Simulation summary

white tin (elemental tin), (112)-oriented surface by r2SCAN → electron work function 4.22 eV; vs experiment: Sn (β (white), I41/amd): work function = 4.42 eV (photoelectric)
KCu2Se2 (potassium copper selenide) [I4/mmm], (101)-oriented surface by PBE → electron work function 4.90 eV